| formula | system | theory | remark | E_seg at the most stable segregation site, relative to a substitutional site in bulk IrAl (negative if bound) [eV] |
|---|---|---|---|---|
| copper substituted for iridium at the coincidence interface of IrAl(110) and oxygen-terminated alpha-quartz SiO2(0001) | one solute per 1.27 nm² of interface, lattice-matched at 10:6 surface cells with a 0° twist, mismatch strain of 1.4% and -0.6% taken up by SiO2 | DFT-PBEsol | not checked against measurements; an idealized interface, with no sites tried inside the SiO2; the partner has distorted | -1.98 |